## Nb2MoCo in Fm-3m, (110) surface, 8.8 Å film
optPBE-vdW results
net magnetization: 0.14 Bohr magnetons per atom

## Cu3AsS4 in P-43m, neutral As_S defect, 32-atom supercell
HSE06 hybrid DFT results
remark: doubtful: a missing or small moment may come from starting with too little spin, or none
D(E) averaged from about 0.4 eV below to about 0.4 eV above E_F: 0.210 states/eV per atom

## Pt3AuZn4 in P4/mmm, Fe_Pt defect (site 2 of 2), 1-in-12 replacement
GGA-PBEsol results
D(E) averaged from about 0.4 eV below to about 0.4 eV above E_F: 0.312 states/eV per atom
spin polarization around the Fermi energy: -19.48 %
total magnetization of the cell: 1.991 μ_B
largest local magnetic moment (spin contribution): 2.252 μ_B

## InGa5P4As2 in C222, Se_As defect, 1-in-4 replacement
r²SCAN+D3(BJ)-ATM results
remark: doubtful
substitutional energy: 0.70 eV

## LaYP2 in P4/mmm, neutral V_P defect (next to 4 La and 2 Y), 32-atom simulation cell, with respect to the elemental phases
HSE06 hybrid DFT results
remark: doubtful: it includes the strain energy of another functional's geometry
ΔE_f: 3.19 eV

## Al4N3P in P3m1
PET-MAD-S 1.6 (machine-learned potential) results
remark: without LO-TO splitting
maximum zone-center phonon frequency (no LO-TO splitting): 774 cm⁻¹

## La2RuPt3As4 in P-4m2, neutral Pt vacancy (5-fold site), 30-atom cell
r2SCAN meta-GGA results
mean outward displacement of first-shell atoms from the defect site: -0.108 Å
largest displacement magnitude among host-lattice atoms: 0.123 Å

## Cd2HgS2Se in Imm2
rev-vdW-DF2 results
remark: doubtful: the gap is so narrow that the bands may be crossed or inverted
theoretical band-gap energy: 0.14 eV

## YCu6O8 in Fm-3m, N substituting for O, 1 in 32
r²SCAN+D3(BJ) results
D(E) averaged from about 0.4 eV below to about 0.4 eV above E_F: 0.434 states/eV per atom

## ScCo2Al in Pm-3m
r2SCAN meta-GGA results
remark: doubtful: the cells may be in different spin or electronic states, so their differences needn't come from the stated change
Hill shear modulus: 92.83 GPa
Young's modulus E in the Hill approximation: 232.7 GPa
elastic modulus C11: 266.3 GPa
elastic modulus C12: 102.9 GPa
elastic modulus C44: 101.1 GPa

## HgZnSe2(010) surface in Cm, film 10.3 angstroms in thickness
GGA-PBEsol results
E_vac − E_CBM: 4.57 eV

## HfNi4P2 in P42/mnm
TM results
D(E) averaged from about 0.4 eV below to about 0.4 eV above E_F: 0.678 states/eV per atom

## RbCsAu4As2 in F222
revPBE0 results
strong optical absorption onset E_onset at 10 μm⁻¹: 2.497 eV
reflectance (589 nm): 30.26 %
k (589 nm): 0.001
RI at 193 nm: 1.335
k (193 nm): 1.301

## BaSr3Pd(100) surface in I4mm, film 9.1 angstroms in thickness
BLYP results
remark: doubtful: it includes the strain energy of another functional's geometry
surface energy: 0.40 J m-2

## AgIn2Te3I in Cm
MS-PBEl results
theoretical band-gap energy: 0.65 eV

## NbWS3Se in P3m1, P_Se defect (site 1 of 2), 12.5% P substitution
r²SCAN+rVV10 results
remark: doubtful: the cells may differ in a second way, such as a distortion that only some of them made, so their differences needn't come from the stated change
D(E) averaged from about 0.4 eV below to about 0.4 eV above E_F: 0.433 states/eV per atom

## Li, (0001) film, about 15 Å thick, with Mn for the outermost Li
LDA (VWN) results
net magnetization: 1.39 Bohr magnetons per atom

## La3CoGa3Sn2 in P-62m
GGA-PBEsol results
volume: 23.4 Å3/atom

## Ag3Ga2Al6 in R-3m, In_Al defect (next to 9 Al and 3 Ga), 1-in-24 replacement
BEEF-vdW results
remark: doubtful
D(E) averaged from about 0.4 eV below to about 0.4 eV above E_F: 0.330 states/eV per atom

## Cs2TlMnCl6 in Fm-3m
r²SCAN+SOC results
D(E) averaged from about 0.2 eV below to about 0.2 eV above E_F: 0.202 states/eV per atom
largest local magnetic moment (spin contribution): 4.053 μ_B
largest absolute orbital contribution to an atom's magnetic moment: 0.003 μ_B

## CaCu9Cd2 in P4/mbm, (100) surface, 8.3 Å film
HISS results
E_vac − E_F: 4.29 eV

## MgHf3Ti2Ni6 in Immm
MACE-MPA-0 (machine-learned potential) results
ΔE_f: -0.40 eV/atom

## Hf4NbS10 in C2/m, P substituting for S (site 3 of 5), 1 in 30
HSE06+D3(BJ) results
remark: doubtful: the cells may differ in a second way, such as a distortion that only some of them made, so their differences needn't come from the stated change
substitutional energy: 1.51 eV

## In4Al3PAs6 in R3m, Hg_In defect (site 1 of 4), 1-in-12 replacement
r2SCAN meta-GGA results
remark: doubtful
total magnetization of the cell: 0.360 μ_B
largest local magnetic moment (spin contribution): 0.048 μ_B